First-principles data

We ran PBEsol on monoclinic AuAgSb4 in P2/m, monoclinic and found that its mean distance from the Sb site to its 10 nearest neighbours is 3.336 Å.